DFT results

## Li single atom on freestanding graphene with a one-hexagon pore whose 6 edge atoms are singly passivated by H
RPBE on r2SCAN+rVV10 geometries results
remark: the same calculation in r2SCAN+rVV10 missed its lab check; a site away from the opening is lower
E$_{ads}$ at the most favorable site, referenced to the isolated atom, positive for binding: 0.92 eV
lowest-energy-site energy with respect to an adatom on the pristine monolayer: 0.11 eV